Calculated properties

Y3Ir4P4 in Immm, no. 71 / r2SCAN / Y 4d partial density of states at the Fermi level per eV per Y atom: 0.37 / Ir 5d partial density of states at the Fermi level per eV per Ir atom: 0.24 / P 3p partial density of states at the Fermi level per eV per P atom: 0.13
CaAg9Bi2 in R-3m, no. 166 / r2SCAN / ΔEf: -0.05 eV atom⁻¹